DFT results

Within optB86b-vdW on r²SCAN geometries, migration of the magnesium interstitial in TaN in P6̄m2 (remark: not checked against measurements) is found to have a migration barrier (within the (001) plane) of 2.97 eV, a upper bound on the migration barrier (in all three dimensions) of 4.54 eV and a solution energy at the highest saddle (against bulk Mg) of 12.81 eV.

Cadmium diffusion by exchange with a vacancy in Ni₂Al₃ in P3̄m1 (Cd substituting for Ni together with an Ni vacancy as the initial state, whose lowest-energy solute-vacancy complex places Cd on an Al site) was studied in optB86b-vdW on r²SCAN geometries (remark: not checked against measurements; an upper bound; activation energies built on it missed their lab check), where its migration barrier (within the (001) plane) equals 2.36 eV, its upper bound on the migration barrier (in all three dimensions) equals 2.72 eV and its top of the highest hop in which the guest moves (above the lowest guest-vacancy pair) equals 1.96 eV.

Within RPBE+D4, diffusion of the Cu vacancy along the coincidence interface of Al-terminated θ-CuAl2(001) with two sheets of graphene (3:20 coincidence cell, 15° rotation, graphene strained 3.5% and -0.4%) (remark: the same calculation in r2SCAN missed its lab check; an idealized interface; its electronic state is unsure; its dispersion energy is unsure) is found to have a migration barrier (along [010]) of 0.67 eV, a migration barrier (along [-100]) of 0.67 eV, a migration barrier in the easiest direction minus the bulk's of -0.02 eV and a migration barrier in the easiest direction minus the bulk's, plus the segregation energy of -0.12 eV.

Tin diffusion by exchange with a vacancy in Ni₂Si in Pnma (Ni-site species + V_Ni pair, cell setting with b < a < c) was studied in r²SCAN (remark: not checked against measurements; an upper bound; activation energies built on it missed their lab check), where its migration barrier (along [010]) equals 1.37 eV, its upper bound on the migration barrier (within the (001) plane) equals 1.45 eV, its upper bound on the migration barrier (in all three dimensions) equals 1.51 eV and its top of the highest hop in which the guest moves (above the lowest guest-vacancy pair) equals 1.08 eV.